Q: What does HSE06 ΔSCF on r²SCAN+rVV10 geometries give for an Al atom (in C2H6AlO3; bonded to 2 C and O, and to 2 O of the surface) of the adsorbed product of the step O-AlMe2* + O3 → O-AlMe(CH2-OOOH)* (earlier: AlMe3 monomer binds at O-H and loses Me as CH4) on α-Al$_2$O$_3$ (0001) (hydroxylated, bridging OH: 15.3 nm⁻²) (coverage = 0.73/nm2) (remark: its lab check passed, but had no case like this; the product may have lower forms)?
A: The core-level Al 2p3/2 binding-energy shift (relative to the substrate's own line) is -0.20 eV.